First-principles data

Q: What does r2SCAN+rVV10 give for Ag2BeSnSe4 (I-4, No. 82)?
A: The magnetization M is 0.00 μ_B/atom.

Task: estimate the DFT (r2SCAN) result for Hf2TiN4 (C2/m).
Answer: atomic volume 13.0 Å³ per atom